Formula & System & Theory & Remark & Switching barrier [meV per 4-atom cell] \\
\hline
SnS-type monolayer of Sn$_2$SeTe (Sn and Se above, Sn and Te below) & coherent polarization reversal at fixed lattice & r2SCAN+rVV10 & not checked against measurements & 71.33 \\
monolayer SiGeSeTe in the SnS structure (Si, Te above, Ge, Se below) & coherent polarization reversal at fixed lattice & DFT-r2SCAN & not checked against measurements; the gap closes away from the polar form, so it's sensitive to the k-mesh & 286.69 \\